clean W(110), (cyclopentadienyl)tris(dimethylamido)hafnium adsorbed on a full inhibitor layer of C6H6 (bound by C6H6 → C6H5* + ½ H2; 2.7 per nm²), 1.48 nm² surface unit cell; rev-vdW-DF2//r²SCAN+rVV10 (remark: not checked against measurements); molecular adsorption energy (negative if bound) -0.79 eV
surface-bound SiC on silicon-terminated NbSi2(10-12); RPBE//rev-vdW-DF2 (remark: the same calculation in rev-vdW-DF2 missed its lab check); formation energy (against CH4(g), SiH4(g) and H2(g)) 1.17 eV
GaN (P63mc), ordered alloy with Si on 1 of 8 N sites, wurtzite structure, neutral Ga8N7Si cell of symmetry P3m1, in tension along [0001], other stresses relaxed; r2SCAN; strain energy (at 1% tensile strain) 1.1 meV/atom; strain energy (at 2.5% tensile strain) 7.0 meV/atom; strain energy (at 5% tensile strain) 27.6 meV/atom; strain energy (at 7.5% tensile strain) 59.8 meV/atom; strain energy (at 8.8% tensile strain) 79.1 meV/atom; strain energy (at 9.6% tensile strain) 92.6 meV/atom
the aqueous cleavage of the In-N bond of In(OH)2(H2O)-NH2 (a cluster model of InN) by HBr, 3 further explicit waters, etchant at 1 mol/L, its parts already together, a path on which the metal first binds the new group; PBE0-D3(BJ)/SMD//B3LYP-D4 (remark: this method missed its lab check; the change with temperature is unreliable; the metal has fewer neighbors than in many solids, so may react far more easily than its film; the metal may hold too few waters; ωB97M-V's barriers on metals are below measured ones); log10 of the Eyring rate per bond in s⁻¹ (80 °C, 1 mol/L of preassociated etchant) 6.2
Si0.5Ge0.5(100)-(2×1), with one F on each dimer atom, etch step (*Ge)SiF3 + HF(g) → *GeH + SiF4(g) (HF breaking the last Si-Ge back bond; once the site has reacted with 2 F2), at a site where one Si atom starts bonded to F at 1.56, F at 1.59, F at 1.59, Ge at 2.36 Å, 1.22 nm² cell; r²SCAN+rVV10 (remark: not checked against measurements; one random arrangement of the alloy); adsorption energy before reaction (negative if bound) -0.52 eV
O-vacancy defect in a-In-Ga-Zn-O of metal composition In:Ga:Zn = 5:1:6 (atomic), simulation cell of 162 atoms, sample ID 6, Fermi level at the conduction band bottom, energies vs. ½O2; HSE06 (relaxed in HSE06) (remark: a learned potential made the glass; not checked against measurements); formation energy at the most stable site (charge +2) 2.21 eV; formation energy at the most stable site (charge 0) 2.46 eV
a single Sb adatom on monolayer MoS2; HSE06+D3(BJ)//r²SCAN+rVV10 (remark: not checked against measurements); adsorption energy from the free atom (negative if bound) -0.486 eV
monoclinic ZnGaInO4 (P2/m), Se-for-O substitution, ordered cation arrangement, at the O site with 1 Ga and 3 In nearest neighbours, mean distance 2.15 Å, net magnetization 0 μB in charge state +6 and 1 μB in charge state +5, metastable structure in charge state +6; DD-r²SCAN (remark: it has rearranged away from the named sites; the same atoms are lower as another defect; a lower electronic state was found; one charge is never the lowest (negative U); an unsure charge correction; such values missed their lab check); relaxation energy (charge +6, from the geometry of charge +5) 2.82 eV
wurtzite BeO, Mo interstitial; r2SCAN (remark: the spin is unsure; a lower state may be missing); local moment on the Mo atom (charge +2, in its PAW sphere) 1.60 μB; local moment on the Mo atom (charge +1, in its PAW sphere) 0.82 μB
production of OH⁻ plus TaCl2 by dissociative attachment of a free electron to vapor-phase TaCl2(OH); PBE0-D3(BJ)//ωB97X-D3(BJ) (remark: not checked against measurements; a ground state's spin is unsure); thermochemical threshold energy at 0 K 3.67 eV
clean RuAl(110), surface Ru atom (bonded to 6 Al and 4 Ru, and to Cl and Hf of the adsorbate; 0.2 Å above the adsorbate-free surface's top heavy atom) beside reacted HfCl4 (split into Cl3Hf (on Al and Ru) and Cl (on Al and Ru)), areal coverage of 1.00 per square nanometer; r²SCAN ΔSCF on r²SCAN+rVV10 geometries (remark: its lab check passed, but had no case like this; other products may be lower); core-level Ru 3d5/2 binding-energy shift (relative to the substrate's own line) 0.15 eV; initial-state part of the Ru 3d5/2 shift (relative to the substrate's own line) 0.21 eV; final-state (screening) part of the Ru 3d5/2 shift (relative to the substrate's own line) -0.06 eV
gas-phase reaction Si(NMe2)2(OiPr)2 → Si(NMe2)(OiPr)2 + NMe2; a collision-limit estimate on ωB97M(2)//PBE0-D3(BJ) (remark: not checked against measurements); log10 of an upper bound on the high-pressure rate constant in s⁻¹ (200 °C) -27.1; log10 of an upper bound on the high-pressure rate constant in s⁻¹ (300 °C) -18.8; log10 of an upper bound on the high-pressure rate constant in s⁻¹ (400 °C) -12.9
amorphous Ta2O5 with 4.7 OH per nm², carrying the product of O-H* + MoO2Cl2 → O-MoO2Cl* + HCl, H2 adsorbed, 1.27 nm² cell; HSE06-D3(BJ)//r²SCAN+rVV10 (remark: not checked against measurements; one patch of a glass that a learned potential made; the precursor's own reaction is doubtful; the reference surface relaxed to a lower form; the slab has a lower form); molecular adsorption energy (negative if bound) -0.11 eV
amorphous InGaZnO_x (In/Ga/Zn molar ratio 1/1/4), In atom (neighbours O at 2.04, 2.08, 2.09, 2.21 and 2.35 Å; nearest metal In at 3.12 Å; 2.43 Å from the defect) at an O vacancy (charge +2; the missing O was bonded to 2 In and 2 Zn; nearest metals Zn at 2.4 Å, In at 2.4 Å, In at 2.4 Å, Zn at 2.9 Å and Zn at 3.4 Å); r²SCAN ΔSCF (remark: not checked against measurements; a learned potential made the glass; without the cell's charged background, about 0.2 eV higher per unit of positive charge); core-level In 3d binding-energy shift (relative to its element's mean in the defect-free film) 0.23 eV
Fe–As pair (neutral atoms, isolated), lowest state found, E(AB) − E(A) − E(B); scalar-relativistic LDA (remark: not checked against measurements); interaction energy (0.25 Å apart) 8951.5 eV; interaction energy (0.3 Å apart) 5837.4 eV; interaction energy (0.35 Å apart) 3997.6 eV; interaction energy (0.4 Å apart) 2694.8 eV; interaction energy (0.45 Å apart) 1869.2 eV; interaction energy (0.5 Å apart) 1339.3 eV
ionizing collision of an electron with a free HfH2Cl molecule producing HfHCl + H⁺ + 2e; r²SCAN-D4//ωB97X-D3(BJ) (remark: not checked against measurements); thermochemical threshold energy at 0 K 16.81 eV
TiCl4 adsorbed on a bare InP(110) slab, non-dissociative adsorption, θ = 0.68 nm⁻²; r²SCAN+rVV10 (remark: this method missed its lab check); adsorption energy (negative if bound) -1.27 eV
substitutional C at the Si site 5.1 Å below the Si/Ti-terminated Ti5Si3(0001) surface; RPBE on rescaled rev-vdW-DF2 geometries (remark: the same calculation in rev-vdW-DF2 missed its lab check on pure metals); substitution energy (C taken from gaseous CH4 minus 2 H2, Si returned to solid Si) 3.43 eV
free-standing (010) slab of polar orthorhombic (Pca21) HfO2 with 6 cation layers, polar axis along c, 1 H2O adsorbed on each surface per 26 Å² cell; LDA on r²SCAN+rVV10 geometries (remark: not checked against measurements); energy relative to the bulk monoclinic (P21/c) phase and free H2O at 0 K 246.4 meV per cation; energy of the crystal that it was cut from relative to the bulk monoclinic (P21/c) phase 48.6 meV per cation
orthorhombic CdAuCa (Pnma), after r2SCAN structural relaxation, unit cell with b < a < c; PBEsol; mean Fermi velocity 6.70 ×10⁵ m/s
gaseous Ca(allyl)2, name: bis(allyl)calcium; ωB97M-V without VV10//ωB97X-D3(BJ) (remark: not checked against measurements); mean static electronic polarizability 16.7 Å³
gaseous Ta(NtBu)(OH)3⁻, doublet, anion of: (tert-butylimido)trihydroxotantalum; ωB97X-D3(BJ) (remark: the ion is at best metastable); lowest Hirshfeld spin population on one hydroxo ligand 0.03; highest Hirshfeld spin population on one hydroxo ligand 0.08
Ruddlesden-Popper phase Ba4Zr3O10, fully relaxed; PBEsol (remark: not checked against measurements); energy relative to 3 perovskite BaZrO3 + 1 rock-salt BaO -207.1 meV per formula unit
cubic BP, Ru-for-B substitution, charge +1, defect conc. 1E20 cm-3, w/o free-carrier scattering; HSE06 (partly with r²SCAN force constants) + T-matrix and Boltzmann transport (remark: the same calculation in r2SCAN missed its lab check on dopants that give free carriers; from a small supercell, whose images affect the defect strongly); reduction of the lattice thermal conductivity at 300 K 70 %; added thermal resistivity at 300 K 4.4 m K/kW
bare Co(0001), surface Co atom (bonded to 9 Co, and to Si and Cl of the adsorbate; 0.1 Å above the adsorbate-free surface's top heavy atom) beside reacted SiHCl3 (split into Cl2Si (on Co), H (on Co) and Cl (on Co)), coverage 1.19 per nm²; PBEsol ΔSCF on r²SCAN+rVV10 geometries (remark: its lab check passed, but had no case like this; its calibration, in a metal, may not carry over; other products may be lower; about the mean of a spin-split line); core-level Co 2p3/2 binding energy (from the Fermi level, calibrated to one measured line) 778.18 eV
cleavage of the In–O bond by aqueous HF2⁻ in the InF2(H2O)-OIn(OH)2(H2O) cluster model of In2O3, 3 additional explicit water molecules, 1 M etchant, pathway in which the metal first binds the incoming group; ωB97M-V/C-PCM//B3LYP-D4 (remark: this method missed its lab check; includes the metal's uptake of water; the metal may hold too few waters; forms with a further bridge, which can be much lower, were left out); Gibbs energy of the product complex relative to the separated reactants (25 °C) -74.3 kJ/mol
the reaction HCN* → CN* + H* on Si-terminated PtSi(011) (axes b < a < c); rev-vdW-DF2 (remark: not checked against measurements); reaction energy (each species adsorbed separately) -0.39 eV
β-Ga2O3, Ga vacancy, charge 0, spin 1/2, on the Ga site with 4 O at a mean 1.84 Å, about C1 symmetry, nucleus: O with 1 O at 1.31 Å and 1 Ga at 2.20 Å, with the most spin; DD-PBE0 on HSE06 geometries (remark: this charge is never the stable one); isotropic ¹⁷O hyperfine coupling a -53.2 MHz; axial ¹⁷O hyperfine coupling b (A∥ = a + 2b) -103 MHz; quadrupole coupling eQVzz/h of ¹⁷O 16.3 MHz; net spin on the atom (in its Voronoi cell) 0.595 electrons
amorphous Ga-Zn-O with Ga:Zn = 1:5, Ga atom (neighbours O at 1.77, 1.78 and 1.79 Å; nearest metal Zn at 3.07 Å; 2.04 Å from the defect) at an O vacancy (charge +2; the missing O was bonded to 1 Ga and 2 Zn; nearest metals Zn at 2.0 Å, Ga at 2.0 Å, Zn at 2.5 Å, Zn at 3.2 Å and Ga at 3.2 Å); LAK ΔSCF on r²SCAN geometries (remark: not checked against measurements; a learned potential made the glass; without the cell's charged background, about 0.2 eV higher per unit of positive charge); core-level Ga 2p binding-energy shift (relative to its element's mean in the defect-free film) 1.19 eV
cubic AlNi (Pm-3m), relaxed [100] tensile loading at a fixed hydrostatic pressure of 8 GPa, with the pressurized crystal as the stress and strain reference; r2SCAN (remark: past the first instability in r2SCAN); strain enthalpy (at 40% tensile strain) 364.6 meV/atom; strain enthalpy (at 42.5% tensile strain) 419.6 meV/atom; strain enthalpy (at 45% tensile strain) 478.7 meV/atom; strain enthalpy (at 47.5% tensile strain) 541.2 meV/atom; strain enthalpy (at 50% tensile strain) 606.6 meV/atom; strain enthalpy (at 52.5% tensile strain) 674.3 meV/atom
clean Cu(111), surface Cu atom (bonded to H and 9 Cu; level with the adsorbate-free surface's top heavy atom; one of 3 alike) beside reacted HBr (split into Br (on Cu) and H (on Cu)), areal coverage of 1.14 per square nanometer; PBEsol ΔSCF on r²SCAN+rVV10 geometries (remark: other products may be lower); core-level Cu 2p3/2 binding energy (from the Fermi level, calibrated to one measured line) 932.72 eV; core-level Cu 2p3/2 binding-energy shift (relative to the substrate's own line) -0.09 eV
gas-phase ligand-exchange reaction SiHCl3 + SiH2I2 → SiHCl2I + SiH2ClI; ωB97M-V//ωB97X-D3(BJ) (remark: not checked against measurements); reaction enthalpy at 298 K 6.1 kJ/mol; Gibbs energy of reaction at 100 °C and 1 bar -0.1 kJ/mol; Gibbs energy of reaction at 200 °C and 1 bar -1.8 kJ/mol; Gibbs energy of reaction at 300 °C and 1 bar -3.6 kJ/mol; Gibbs energy of reaction at 400 °C and 1 bar -5.3 kJ/mol